Calculated properties

r²SCAN predicts that an O atom (neighbours Ga at 1.85 Å (which has 4 O), Ga at 1.87 Å (4 O), Zn at 2.02 Å (4 O)) in amorphous InGaZnO4 of low density (5.53 g/cm³) (defect-free, quenched sample 2) (remark: not checked against measurements; a learned potential made the glass) has an O 1s binding energy shift without final-state effects, relative to the O average in the defect-free film of 0.29 eV.